r2SCAN meta-GGA run on Re segregated at the Σ9 (221)[1-10] symmetric tilt grain boundary in bcc Mo, preferred segregation site, areal solute density 1/0.89 nm⁻² finished: shortest Re-Mo distance from the solute = 2.43 angstrom, Bader charge of solute Re = -0.89 e, Voronoi cell volume of the Re solute = 14.7 Å3